With r2SCAN with HSE06 band edges, we obtain for Li-site Cd (CdLi) in dilithium cyanamide (Li2CN2) [I4/mmm] (growth conditions most conducive to defect formation) an E_form (E_F at midgap) of 2.69 eV.